Simulation summary

| compound | space group | theory | result |
|---|---|---|---|
| VPb2O4 | I4/mmm | DFT (LDA) | near-Fermi-level density of states (DOS, window half-width ≈ 0.2 eV) 0.323 states/eV per atom; near-EF spin polarization 84.53 %; largest on-site spin moment 0.632 μ_B |
| Ti2Zr2C3 | R-3m | DFT (PBEsol) | bulk modulus B0 168 GPa |